Computed values

rhombohedral GaSn2Zn (R3m, #160) / r2SCAN / field gradient Vzz (Zn): 0.17 ×10²¹ V/m² / field gradient's asymmetry (Zn): 0.00 / quadrupole coupling size (Zn): 0.489 MHz / highest NQR line (Zn): 0.147 MHz / field gradient Vzz (Ga): 0.88 ×10²¹ V/m² / field gradient's asymmetry (Ga): 0.00
Ba2Sr3Zn2 (Cmmm) / r2SCAN / width of hyperbolic range: 0.00 eV / mean interband ε2 from 800 to 2500 nm: 25